Task: estimate the DFT (LDA) result for CaZnVO$_{4}$ [No. 74] (remark: doubtful: it includes the strain energy of another functional's geometry).
Answer: formation energy referenced to the Fd$\bar{3}$m phases of Ca$_{2}$VO$_{4}$ and Zn$_{2}$VO$_{4}$ 15.87 meV/atom